Simulation summary

| Formula | Space group | System | Functional | Remark | Result |
|---|---|---|---|---|---|
| Ge1 N2 Ti3 | P6_3/mmc, No. 194 | - | DFT (PBEsol) | - | density of electronic states g(E) within roughly 0.4 eV on either side of the Fermi level 0.448 states/eV per atom |
| Hf1 N2 Zr1 | Pmmn, No. 59 | substitutional tungsten impurity at the hafnium site, 1 of 8 replaced | DFT (LDA) | - | density of electronic states g(E) within roughly 0.4 eV on either side of the Fermi level 0.292 states/eV per atom |
| Au1 Sb1 Sr2 | P4/mmm, No. 123 | neutral gold self-interstitial, 32-atom supercell | DFT (r2SCAN) | - | density of electronic states g(E) within roughly 0.4 eV on either side of the Fermi level 0.271 states/eV per atom |
| Cr1 Hf2 Mo3 | R-3m, No. 166 | substitutional iron impurity at the chromium site, 1 of 4 replaced | DFT (LDA) | - | density of electronic states g(E) within roughly 0.4 eV on either side of the Fermi level 0.736 states/eV per atom; net spin magnetisation per cell 0.005 μ_B; largest single-site spin moment (m_max) 0.006 μ_B |
| C2 Hf1 Ti3 | P-3m1, No. 164 | - | TM | - | density of electronic states g(E) within roughly 0.4 eV on either side of the Fermi level 0.810 states/eV per atom |
| TaMoN | P4/nmm | Sb substituting for Mo, 1 in 8 | r²SCAN-L | - | density of electronic states g(E) within roughly 0.4 eV on either side of the Fermi level 0.290 states/eV per atom |
| Ti3Sn | Pm-3n | Cd substituting for Sn, 1 in 8 | DFT (r2SCAN) | - | density of electronic states g(E) within roughly 0.4 eV on either side of the Fermi level 1.395 states/eV per atom |
| kappa-Co3AlC | Pm-3m | neutral Co-on-Al antisite, 35-atom cell | hybrid DFT (HSE06) | - | density of electronic states g(E) within roughly 0.4 eV on either side of the Fermi level 0.157 states/eV per atom; spin polarisation in the vicinity of the Fermi level 13.27 %; net spin magnetisation per cell 30.4 μ_B; largest single-site spin moment (m_max) 2.408 μ_B |
| Fe4 Nb1 Ti1 | F-43m, No. 216 | substitutional osmium impurity at the iron site, 1 of 16 replaced | DFT (r2SCAN) | doubtful | density of electronic states g(E) within roughly 0.4 eV on either side of the Fermi level 0.931 states/eV per atom; spin polarisation in the vicinity of the Fermi level 3.53 %; net spin magnetisation per cell 28.63 μ_B; largest single-site spin moment (m_max) 2.529 μ_B |
| L10 AuCu | P4/mmm | Lu substituting for Au, 1 in 16 | DFT (PBEsol) | - | density of electronic states g(E) within roughly 0.4 eV on either side of the Fermi level 0.312 states/eV per atom |
| P3 S1 Zr4 | R-3m, No. 166 | neutral sulfur-site vacancy, 32-atom supercell | OFR2 | - | density of electronic states g(E) within roughly 0.4 eV on either side of the Fermi level 0.495 states/eV per atom |
| Ge1 Mn8 | I4/mmm, No. 139 | - | DFT (PBEsol) | - | density of electronic states g(E) within roughly 0.4 eV on either side of the Fermi level 1.232 states/eV per atom |
| V6RhCu | Pm-3 | Pt substituting for Rh, 1 in 4 | BEEF-vdW | - | density of electronic states g(E) within roughly 0.4 eV on either side of the Fermi level 1.144 states/eV per atom |
| Y4As3Te | P63/mmc | Cl substituting for Te, 1 in 6 | BEEF-vdW | - | density of electronic states g(E) within roughly 0.4 eV on either side of the Fermi level 0.298 states/eV per atom |
| 1T-NbS2 | - | - | rev-vdW-DF2 | - | density of electronic states g(E) within roughly 0.4 eV on either side of the Fermi level 0.532 states/eV per atom |
| Ca3 Mg7 Zn2 | R-3m, No. 166 | substitutional gold impurity at the zinc site, 1 of 8 replaced | DFT (LDA) | - | density of electronic states g(E) within roughly 0.4 eV on either side of the Fermi level 0.605 states/eV per atom |